Crystal  Space group  System  Method  Remark  Result
BiHf  Cmcm, No. 63  -  r²SCAN  -  volume 24.6 Å³ per atom
Ti3GeO8  P2/m, No. 10  temperature: 300  HSE  -  lattice thermal conductivity along c at 300 K by the Boltzmann equation in HSE06 4.62 W/(m K)
NiCaAs2O7  P-1, No. 2  -  r2SCAN+U  -  calculated least direct gap 3.60 eV
ordered Sn0.5Ge0.5O2  Cmmm, No. 65  -  Boltzmann equation in r2SCAN  -  share of the lattice thermal conductivity that is tunnelling between modes at 300 K by the Boltzmann equation in r2SCAN 1.00 %; ratio of the best direction's lattice thermal conductivity to the worst's at 300 K by the Boltzmann equation in r2SCAN 1.49; lattice thermal conductivity in its worst direction at 300 K by the Boltzmann equation in r2SCAN 25.78 W/(m K); mean width of the phonons, as a share of their frequency, at 300 K by the Boltzmann equation in r2SCAN 1.10 %; mean lattice thermal conductivity at 300 K by the Boltzmann equation in r2SCAN 33.24 W/(m K)
Mn3Ni2O8  C2/m, No. 12  -  HSE  -  net magnetic moment 0.38 μB per atom
Mn13Fe2  P-1  (01-1) surface  r²SCAN  -  surface energy 1.68 J/m²
Hf5Sn3  P63/mcm  -  r²SCAN  -  net magnetic moment 0.00 μB per atom
Co2HfSi2  I4/mmm, No. 139  -  r²SCAN  -  formation energy -0.69 eV per atom
InRh2Si  Pmmn, No. 59  -  r2SCAN, for the best-conducting or the mean polarisation  above a zero of ε1 at 3.57 eV that is too damped to count  energy of the lowest plasmon for the best-conducting or the mean polarisation 17.76 eV
Co3Te8  R-3, No. 148  -  r²SCAN  -  shear modulus 44 GPa; Young's modulus 104 GPa
GaP3O9  Cc, No. 9  (111)-oriented surface  r²SCAN  may be polar  surface energy 1.01 J/m²
Li2GeS3  Cmc21  -  r²SCAN  -  bulk modulus 37 GPa
NiTiO3  R3c  (11-26) surface  r2SCAN+U  may be polar  surface energy 1.60 J/m²
AcGe2  I41/amd  -  r²SCAN  -  volume 26.2 Å³ per atom
Sb8Se3S9  P-1  -  HSE06+D3  -  formation energy -0.29 eV per atom
KCu2NbSe4  Ama2  -  r2SCAN with spin-orbit coupling  -  spin splitting at the valence edge in r2SCAN 0.000 meV; linear coefficient of the valence edge's spin splitting in r2SCAN 0.03 eV Å; share of Rashba's pattern in the valence edge's spins in r2SCAN 0.00 %; spin splitting at the conduction edge in r2SCAN 1 meV; valley splitting of the valence edge in r2SCAN 0.000 meV